Simulation summary

When the (100) surface of CdBiS2Br (C2/m) (13.3 Å film) is calculated with GGA-PBE, the electron affinity is 4.30 eV. When the (110) surface of In2TeS (Pmn21) (7.8 Å film) is calculated with GGA-PBE, the electron affinity is 4.61 eV.